First-principles data

PBEsol + transition-state theory with r²SCAN vibrations run on single hafnium atom adsorbed on the Hf/Si-terminated (001) facet of HfSi2 in the C49 structure, unreconstructed surface (remark: the same calculation in r2SCAN missed its lab check on pure metals' adatoms; its lowest form is Hf on Si's site plus Si adatom; a lower path may exist; uses lower magnetic states in which it wasn't relaxed; this ideal face wouldn't be stable in equilibrium) finished: decimal logarithm of the defect diffusivity in cm²/s for surface migration across [100] at 300 °C = -29.9, log10 of the surface diffusion coefficient for mass transport times layer thickness, δD_s in cm³/s, at 100 °C across [100] for the stoichiometric crystal = -80.4, log10 of the surface diffusion coefficient for mass transport times layer thickness, δD_s in cm³/s, at 300 °C across [100] for the stoichiometric crystal = -55.2, log10 of the surface diffusion coefficient for mass transport times layer thickness, δD_s in cm³/s, at 400 °C across [100] for the stoichiometric crystal = -48.2
r²SCAN+rVV10 run on PH3 adsorbed on bare Pd(111), coverage 0.95 per nm², intact finished: shortest P-Pd bond length between adsorbate and surface = 2.40 Å, largest P-H bond length change, adsorbed minus free molecule = 0.006 Å
r2SCAN meta-GGA run on a-InZnO (In:Zn = 5:1), In atom (bonded to 5 O; 2.80 Å from the defect) at an O vacancy holding one H (charge +1; as H on metal; the missing O was bonded to 4 In; nearest metals In at 2.0 Å, In at 2.2 Å, In at 2.8 Å, In at 3.0 Å and In at 3.6 Å) (remark: such values missed their lab check, which had only other elements; a learned potential made the glass) finished: ¹¹⁵In NMR quadrupolar coupling parameter C_Q = -433 MHz, electric field gradient asymmetry parameter = 0.58
r²SCAN ΔSCF on r²SCAN+rVV10 geometries run on clean (110)-oriented NiAl surface, C atom (bonded to H, O and 2 C) of intact adsorbed AlMe2(OiPr), adsorbed at a surface density of 1.08 × 10¹⁴ per cm² (remark: not checked against measurements) finished: core-level C 1s binding-energy shift (relative to C bonded to H, O and 2 C in gaseous AlMe2(OiPr), after adding the adsorbate-free surface's work function) = -0.97 eV, initial-state part of the C 1s shift (relative to C bonded to H, O and 2 C in gaseous AlMe2(OiPr), after adding the adsorbate-free surface's work function) = 1.02 eV, final-state (screening) part of the C 1s shift (relative to C bonded to H, O and 2 C in gaseous AlMe2(OiPr), after adding the adsorbate-free surface's work function) = -1.99 eV
r²SCAN+rVV10 run on amorphous phase of Ga2O3, one H2 molecule, at the transition state in the bottleneck of one simulation cell, within a ring of 4 Ga and 4 O, centered 1.98 Å from the nearest atom of the unperturbed glass, shortest contact H···O 1.89 Å (remark: a learned potential made the glass; for the intact gas, which may also react with the glass) finished: highest harmonic frequency of the guest (host atoms fixed) = 4280 cm⁻¹, ω_harm of the guest (2nd highest mode, fixed host) = 1030 cm⁻¹, 3rd highest harmonic frequency of the guest (host atoms fixed) = 960 cm⁻¹, ω_harm of the guest (4th highest mode, fixed host) = 750 cm⁻¹, ω_harm of the guest (5th highest mode, fixed host) = 610 cm⁻¹
HSE06 hybrid DFT run on Si dangling bond (backed by two N and one O) with P in place of the Si near the interface of SiO2 on Si3N4, a-Si3N4 side of interface 2, d = 0.7 Å (remark: one site in one model; this method missed its lab check) finished: isotropic P-31 hyperfine coupling of the atom with the most spin at charge state +1 = 2135.9 MHz
rev-vdW-DF2 run on CCHCHCHC(C)CHC adsorbed on Ru(0001) precovered with 3.9 CO per nm², 1.02 nm² cell finished: q_ads (Bader) = -1.23 e, work function shift upon adsorption = -0.54 eV, ω_max of the adsorbate (harmonic) = 3078 cm⁻¹
transition-state theory on optB88-vdW//r²SCAN+rVV10 run on clean tungsten (110) surface, butylamine adsorbed, supercell area 1.13 nm², p_gas = 10 Pa (remark: not checked against measurements) finished: log10 θ_mol,eq (fractional, non-reactive) at 250 °C = 0.0
r²SCAN+rVV10 run on amorphous SiO2 with 4.1 OH/nm², reaction C2H5O* → C2H4 + OH* at a full inhibitor layer of ethanol (bound by EtOH + OH* → C2H5O* + H2O; 3.4 per nm²), in-plane cell area 1.45 nm² (remark: one patch of a glass that a learned potential made; the slab has a lower form) finished: transition-state Bader charge of the reacting O atom = -1.46 e, transition-state Bader charge of the reacting H atom = 0.39 e
CCSD(T)//ωB97X-D3(BJ) run on gas-phase dissociative electron attachment e⁻ + InMe2(OH2) → InMe(OH2)⁻ (as loosely held pieces) + CH3 (remark: not checked against measurements) finished: 0 K thermochemical threshold energy = 0.87 eV
PBEsol + non-self-consistent spin-orbit coupling on rescaled r²SCAN geometries run on cubic AlIr in Pm-3m, #221 finished: bulk DOS at the Fermi level = 0.198 states/(eV atom)
r²SCAN+rVV10 run on one K atom on free-standing monolayer 1H-MoS2 with Re in place of one Mo, where it lands, in a periodic sheet of 81 atoms finished: E_HOMO − E_vac (atom side) = -3.65 eV, LUMO level, with the atom-side vacuum level as zero = -3.32 eV